Crystal; Space group; Case; Theory; Remark; Result
TaN (tantalum mononitride); P-6m2; vacancy-assisted Rh migration, Ta sublattice, paired with V_Ta, rich limits at the elemental references or the onset of spontaneous vacancy formation, other compounds not considered; RPBE on r2SCAN geometries; "the same calculation in r2SCAN missed its lab check; diffusion in real samples may be far faster"; "activation energy of diffusion with equilibrium vacancies, Ta-rich 5.56 eV; activation energy of diffusion with equilibrium vacancies, N-rich 3.67 eV"
RuTi; Pm-3m; Ge migration by the vacancy mechanism, on Ti's site, paired with a vacancy of Ti, rich limits set by the pure elements or spontaneous vacancies, ignoring other compounds; optB86b-vdW on r2SCAN geometries; "the same calculation in r2SCAN missed its lab check; an upper bound; diffusion in real samples may be far faster"; "activation energy of diffusion with equilibrium vacancies, Ru-rich 4.57 eV; activation energy of diffusion with equilibrium vacancies, Ti-rich 6.10 eV"
CuAl2 (copper dialuminide); I4/mcm; vacancy-assisted Ca migration, Al sublattice, paired with V_Al, rich limits at the elemental references or the onset of spontaneous vacancy formation, other compounds not considered; DFT (r2SCAN); "this method missed its lab check; an upper bound; diffusion in real samples may be far faster"; "activation energy of diffusion with equilibrium vacancies, Cu-rich 1.68 eV; activation energy of diffusion with equilibrium vacancies, Al-rich 1.92 eV"
TiB2 (titanium diboride); P6/mmm; vacancy-assisted vanadium migration, Ti sublattice, paired with V_Ti, rich limits at the elemental references or the onset of spontaneous vacancy formation, other compounds not considered; PBEsol on r2SCAN geometries; "the same calculation in r2SCAN missed its lab check; may not be converged with the cell's size; diffusion in real samples may be far faster"; "activation energy of diffusion with equilibrium vacancies, Ti-rich 11.72 eV; activation energy of diffusion with equilibrium vacancies, B-rich 8.33 eV"
ScAl; Pm-3m; vacancy-assisted Sb migration, Al sublattice, paired with V_Al, rich limits at the elemental references or the onset of spontaneous vacancy formation, other compounds not considered; PBEsol on r2SCAN geometries; "the same calculation in r2SCAN missed its lab check; the whole cell distorts, so it may depend on the cell's size; an upper bound; diffusion in real samples may be far faster"; "activation energy of diffusion with equilibrium vacancies, Sc-rich 2.79 eV; activation energy of diffusion with equilibrium vacancies, Al-rich 3.73 eV"
Ta2AlC; P63/mmc; In migration by the vacancy mechanism, on Al's site, paired with a vacancy of Al; DFT (r2SCAN); "this method missed its lab check; diffusion in real samples may be far faster"; activation energy of diffusion with equilibrium vacancies, referenced to bulk Al 3.48 eV
IrSi; Pnma; Zn migration by the vacancy mechanism, on Si's site, paired with a vacancy of Si, axes b < a < c, rich limits set by the pure elements or spontaneous vacancies, ignoring other compounds; DFT (r2SCAN); "this method missed its lab check; diffusion in real samples may be far faster"; "activation energy of diffusion with equilibrium vacancies, Ir-rich 2.82 eV; activation energy of diffusion with equilibrium vacancies, Si-rich 4.29 eV"
Re (rhenium); P63/mmc; vacancy-assisted La migration, substituting for Re, as a complex with a vacant Re site; optB86b-vdW on r2SCAN geometries; "the same calculation in r2SCAN missed its lab check on differences between solutes; may not be converged with the cell's size"; "intrinsic diffusion activation energy (equilibrium vacancies) 4.01 eV; diffusion activation energy at constant vacancy concentration 0.67 eV"
W (wolfram); Pm-3n; vacancy-assisted Sc migration, substituting for W, as a complex with a vacant W site; PBEsol on r2SCAN geometries; the same calculation in r2SCAN missed its lab check on differences between solutes; "intrinsic diffusion activation energy (equilibrium vacancies) 6.55 eV; diffusion activation energy at constant vacancy concentration 2.80 eV"
TaSi2; P6222; Rh migration by the vacancy mechanism, on Ta's site, paired with a vacancy of Ta, rich limits set by the pure elements or spontaneous vacancies, ignoring other compounds; DFT (r2SCAN); "this method missed its lab check; an upper bound; a lower path may be missing; diffusion in real samples may be far faster"; "activation energy of diffusion with equilibrium vacancies, Ta-rich 8.69 eV; activation energy of diffusion with equilibrium vacancies, Si-rich 7.31 eV"
TiTaN2; I41/amd; vacancy-assisted Pd migration, atomically ordered alloy, impurity substituting for nitrogen and paired with a vacant nitrogen site; PBEsol on r2SCAN geometries; "the same calculation in r2SCAN missed its lab check; diffusion in real samples may be far faster"; Q with thermal equilibrium vacancies (relative to N2) 4.97 eV
ZrC (zirconium monocarbide); Fm-3m; vacancy-assisted Ge migration, Zr sublattice, paired with V_Zr, rich limits at the elemental references or the onset of spontaneous vacancy formation, other compounds not considered; DFT (r2SCAN); "this method missed its lab check; a lower path may be missing; diffusion in real samples may be far faster"; "activation energy of diffusion with equilibrium vacancies, Zr-rich 9.28 eV; activation energy of diffusion with equilibrium vacancies, C-rich 8.14 eV"
HfB2; P6/mmm; Ti migration by the vacancy mechanism, on Hf's site, paired with a vacancy of Hf, rich limits set by the pure elements or spontaneous vacancies, ignoring other compounds; PBEsol on r2SCAN geometries; "the same calculation in r2SCAN missed its lab check; may not be converged with the cell's size; diffusion in real samples may be far faster"; "activation energy of diffusion with equilibrium vacancies, Hf-rich 11.51 eV; activation energy of diffusion with equilibrium vacancies, B-rich 8.28 eV"
HfC (hafnium monocarbide); Fm-3m; vacancy-assisted Fe migration, C sublattice, paired with V_C, rich limits at the elemental references or the onset of spontaneous vacancy formation, other compounds not considered; RPBE on r2SCAN geometries; "the same calculation in r2SCAN missed its lab check; diffusion in real samples may be far faster"; "activation energy of diffusion with equilibrium vacancies, Hf-rich 2.13 eV; activation energy of diffusion with equilibrium vacancies, C-rich 3.25 eV"
ZrSi2 (zirconium disilicide); Cmcm; vacancy-assisted Pt migration, on Zr's site, paired with a Zr vacancy, axes c < a < b, rich limits from the pure elements or spontaneous vacancy formation, competing phases ignored; PBEsol on r2SCAN geometries; "the same calculation in r2SCAN missed its lab check; diffusion in real samples may be far faster"; "activation energy of diffusion with equilibrium vacancies, Zr-rich 7.08 eV; activation energy of diffusion with equilibrium vacancies, Si-rich 4.80 eV"
Ru2Al3; I4/mmm; vacancy-assisted Ti migration, Al sublattice, paired with V_Al, rich limits at the elemental references or the onset of spontaneous vacancy formation, other compounds not considered; PBEsol on r2SCAN geometries; "the same calculation in r2SCAN missed its lab check; a lower, disordered structure isn't counted; an upper bound; diffusion in real samples may be far faster"; "activation energy of diffusion with equilibrium vacancies, Ru-rich 2.94 eV; activation energy of diffusion with equilibrium vacancies, Al-rich 4.05 eV"